Computed values

compound, symmetry, theory, result
C₆H₆KNaO₇, #2, r²SCAN+rVV10, shear modulus 14.1 GPa; Young's modulus 35.6 GPa; Poisson ratio 0.26; density 1.96 g/cm³; hydrostatic bulk modulus 21.2 GPa; universal anisotropy index 4.7
LaAu₂Ga₂, #139, DFT (r2SCAN), mean Bader charge (La) 1.68 e; mean Bader charge (Au) -1.20 e; mean Bader charge (Ga) 0.36 e
K3CeSc2S6, C2/m, DFT (r2SCAN), electron density of states mass 1.2 m_e; effective density of conduction states at 300 K 3.3e+19 per cm³; distance to the next conduction band of its spin 0.17 eV; distance to the conduction bottom of the other spin 0.05 eV; hole density of states mass 22 m_e; effective density of valence states at 300 K 2.5e+21 per cm³
Au₈Sb, #139, DFT (r2SCAN), unscreened plasma energy of free electrons 5.99 eV; least unscreened plasma energy over polarisations 5.69 eV; plasmonic quality −ε1/ε2 at 633 nm 1.3; sunlight absorbed by an opaque piece 26 %; daylight through a 10 nm film 32 %; width of hyperbolic range 0.00 eV
MgCuGe, #139, DFT (r2SCAN), "electrons per atom (filled shells, Cu 3d) 9.7; band centre from the Fermi level (filled shells, Cu 3d) -3.82 eV; electrons per atom (filled shells, Ge 4s) 1.7; band centre from the Fermi level (filled shells, Ge 4s) -8.94 eV; electrons per atom (filled shells, Ge 4p) 3.8; band centre from the Fermi level (filled shells, Ge 4p) -3.29 eV"
C30H48O2, P-1, r²SCAN+rVV10, mean Bader basin volume (C) 8.8 Å³; mean Bader basin volume (H) 6.7 Å³; mean Bader basin volume (O) 13.8 Å³
LaY₂Zr, #160, DFT (r2SCAN), resistivity times mean free path along worst axis 51.8 ×10⁻¹⁶ Ω m²; spin polarisation of current 12 %
CaYbH₂Cl₂, #99, DFT (r2SCAN), nearest neighbours (Yb–H) 2.30 Å; nearest neighbours (Ca–H) 2.32 Å; nearest neighbours (Yb–Cl) 2.88 Å; nearest neighbours (Ca–Cl) 2.89 Å
Pd2Cu3Au, Cmmm, DFT (r2SCAN), plasma frequency 5.92 eV; rms Fermi velocity 8.62 ×10⁵ m/s; resistivity times mean free path 12.6 ×10⁻¹⁶ Ω m²; lowest plasma frequency 5.85 eV; highest plasma frequency 6.05 eV; resistivity times mean free path along best axis 12.2 ×10⁻¹⁶ Ω m²
CoRhAs2, P21/m, hybrid DFT (HSE06), sizes of the largest moments within atomic spheres (Co) 1.32 μB
WMo₁₅, #65, DFT (r2SCAN), mean Bader charge (W) -0.19 e; mean Bader charge (Mo) 0.01 e
K₂TiOs₃O₁₂, #5, DFT (r2SCAN), energy above hull 51 meV/atom; cohesive energy 5.24 eV/atom; density 5.68 g/cm³; formation energy with spin-orbit coupling -1.644 eV/atom